CaLuSeS in R3m, no. 160 by r2SCAN → D(E) averaged from about 0.2 eV below to about 0.2 eV above EF 0.325 states/eV per atom, Fermi-surface average of vF 6.665 10⁵ m/s
Pd₂GaAl₂ in P3̄m1, no. 164 by r2SCAN+D3(BJ) → volume per atom 15.7 Å^3/atom